Calculated properties

1. h-BN (P63/mmc), Al on B's site next to a vacancy of N, at the measured lattice, charge 0, spin 1/2, about C2 symmetry, nucleus: B with 2 N at 1.43 Å, with the most spin, mean of 2 alike: r2SCAN on HSE06 geometries (remark: in a test radical the isotropic part was over 25% off the all-electron value) isotropic ¹¹B hyperfine coupling constant 263 MHz, b(¹¹B) (A∥ = a + 2b) 21.8 MHz